First-principles data

1. wurtzite GaSb (space group P63mc), electrons: r²SCAN + SOC (remark: The undoped crystal's own electrons and holes change the coefficient by 10 μV/K or more up to 10¹⁸ per cm³ at 600 K and up to 10¹⁹ at 900 K, and the second set's often at heavier doping and lower temperature too. Those values hang on the gap, and on giving electrons and holes the same relaxation time. r2SCAN usually makes a gap too narrow. HSE06 gives these bands a gap of 0.50 eV) Seebeck coefficient at 900 K (doping 1e+18 per cm³) -186 μV/K, Seebeck coefficient at 900 K (doping 1e+19 per cm³) -271 μV/K, Seebeck coefficient at 900 K (doping 1e+20 per cm³) -208 μV/K, Seebeck coefficient at 900 K (doping 1e+21 per cm³) -116 μV/K
2. SrAg2SnS4 (space group #23), electron carriers: HSE06 + SOC Seebeck coefficient at 900 K (doping 1e+18 per cm³) -486 μV/K, Seebeck coefficient at 900 K (doping 1e+19 per cm³) -292 μV/K, Seebeck coefficient at 900 K (doping 1e+20 per cm³) -121 μV/K
3. SrMgP2O7 (space group #14), electron carriers: HSE06 + SOC Seebeck coefficient at 900 K (doping 1e+18 per cm³) -542 μV/K, Seebeck coefficient at 900 K (doping 1e+19 per cm³) -345 μV/K, Seebeck coefficient at 900 K (doping 1e+20 per cm³) -161 μV/K
4. Sr3Ta2O8 (space group R-3m), holes: HSE06 + SOC Seebeck coefficient at 900 K (doping 1e+18 per cm³) 854 μV/K, Seebeck coefficient at 900 K (doping 1e+19 per cm³) 656 μV/K, Seebeck coefficient at 900 K (doping 1e+20 per cm³) 457 μV/K, Seebeck coefficient at 900 K (doping 1e+21 per cm³) 259 μV/K